Within r2SCAN, from the Fermi surface, Ho₅S₇ (space group C2/m, no. 12) is found to have an average plasma frequency ω_p of 2.23 eV.
Within r2SCAN+rVV10, Bi₂Hg (space group P3̄m1, no. 164) is found to have a calculated VBM–CBM gap of 0.00 eV.
Co₆FeMn (space group Amm2, no. 38) (pair: Fe Mn) was studied in a learned potential, in random cells that it relaxed and DFT didn't, where its MLIP ordering energy (MLIP-relaxed cells, no DFT relaxation) equals -1 meV atom⁻¹.
Within isotropic Eliashberg theory in r2SCAN, B2 RuZr (space group Pm3̄m, no. 221) is found to have a superconducting critical temperature T_c (isotropic Migdal–Eliashberg, r2SCAN, with any spin–orbit coupling correction) of 0.0 K.
AgGdSn (space group P6₃mc, no. 186) was studied in r²SCAN, where its theoretical density equals 8.78 g/cm3, its E_hull (compound itself excluded from the hull) equals -78 meV atom⁻¹, its E_coh per atom equals 4.02 eV/atom and its density of states at the Fermi level equals 0.12 per eV per atom.
A (102) slab of CaSi₃Sr₄ (space group I4/mcm, no. 140) was studied in r²SCAN, where its workfunction equals 2.84 eV.
Within r²SCAN, Li₄Pt₂Th (space group P4₂/mnm, no. 136) is found to have a total magnetic moment per atom of 0.00 μB/atom.
Within GGA-PBEsol, Au₂Ti (space group I4/mmm, no. 139) is found to have a formation energy per atom of -0.49 eV/atom.
Within r²SCAN, a (110) slab of MgSc₂Si₂ (space group P4/mbm, no. 127) is found to have a surface energy σ of 1.55 J/m2.
IrPTe (space group Pbca, no. 61) was studied in HSE06+D3 (remark: with a line 78% as strong at 176 cm⁻¹), where its position of the strongest Raman peak (HSE06) equals 185 cm⁻¹.
Within GGA-PBEsol, MgNi3Si2 (space group Imm2) is found to have a cell volume per atom of 12.8 Å3/atom.
SrGaTaO5 (space group C2/c) was studied in r²SCAN, where its Young's modulus E equals 135 GPa.